DFT results

Formula, Space group, System, Theory, Result
FeRhAl2, P4/mmm, "(110) surface, 8.2 Å film", optB88-vdW, magnetic moment 0.5 Bohr magnetons per atom
Sc₈As₃Se₄, #12, -, HSE06 hybrid DFT, formation energy per atom -1.6 eV/atom
Y8CN3, R-3m, "neutral Y interstitial, 48-atom cell", r2SCAN meta-GGA, DOS within ~0.4 eV of EF 0.636 states/eV per atom
Pb5CdS3Se3, Pmm2, "I substituting for S (site 1 of 3), 1 in 6", DFT (PBEsol), substitution energy E_sub 0.7 eV